Formula & Space group & System & Method & Remark & Result \\
\hline
Sb4SSeTe4 & - & neutral missing antimony atom (site 4 of 4) in a sheet, 20-atom cell & revTPSS & doubtful & total magnetization of the cell 0.003 Bohr magnetons; maximum site-projected spin moment 0.000 Bohr magnetons \\
ZrMg2O4 & Fd-3m & neutral missing oxygen atom, 28-atom cell, from the pure elements & MACE-MPA-0 (machine-learned potential) & - & E_f 6.63 eV \\
InCuPtHf & F-43m & neutral boron interstitial defect, 32-atom cell & DFT-HSE06 & - & electronic density of states near the Fermi level (within about 0.4 eV) 0.272 states/eV per atom \\
orthorhombic TiGdO3 & - & (001) slab, 5.3 Å film & DFT-PBEsol & - & electronic density of states near the Fermi level (within about 0.2 eV) 0.521 states/eV per atom; degree of spin polarisation around EF -52.72 %; maximum site-projected spin moment 6.715 Bohr magnetons \\
GaIn2Mg6 & P-62m & (10-10) slab, 20.8 Å film & DFT-HSE06 & - & calculated band gap Eg 0.00 eV \\
In2Ag3Au8 & Cmmm & - & DFT-r2SCAN & - & E_f -0.08 eV atom⁻¹ \\
AlCoIrMn & F-43m & - & DFT (LDA) & - & electronic density of states near the Fermi level (within about 0.2 eV) 0.548 states/eV per atom; Fermi-surface average of vF 1.556 10⁵ m/s; degree of spin polarisation around EF 94.57 %; maximum site-projected spin moment 2.808 Bohr magnetons \\
ZnAuHf4N2 & P-6m2 & (11-20) slab, 8.0 Å film & DFT-HSE06 & - & WF 3.28 eV \\
Fe4Co3 & I4/mmm & - & DFT (LDA) & - & total magnetic moment per atom 2.28 Bohr magnetons per atom \\
Al6Fe & Cmcm & manganese replacing iron, 1 in 4 & MS-B86bl & - & electronic density of states near the Fermi level (within about 0.4 eV) 0.311 states/eV per atom \\
Pt2SbSe3 & P-3 & - & SG4 & - & electronic density of states near the Fermi level (within about 0.4 eV) 0.379 states/eV per atom \\
B20 PtAl & P213 & Pd substituting for Al, 1 in 16 & AM05 & doubtful: it includes the strain energy of another functional's geometry & energy of substitution 2.24 eV \\
Hf2ZrNi & P4/mmm & - & DFT-r2SCAN & - & E_f -0.19 eV atom⁻¹ \\
Ag5CuSc4 & Cmmm & - & MACE-MPA-0 (machine-learned potential) & - & cell volume per atom 19.1 Å3/atom \\
Bi2S3 (bismuth sulphide) & P-1 & neutral missing sulfur atom (6-fold site), 30-atom cell, Bi-rich & optB88-vdW & doubtful: it includes the strain energy of another functional's geometry & E_f 1.41 eV \\
AlAuTi & P6_3/mmc & (11-20) slab, 6.6 Å film & DFT-r2SCAN & - & average nearest-neighbor distance 2.681 Å; film thickness (nucleus to nucleus) 4.736 Å; shortest interatomic distance 2.552 Å \\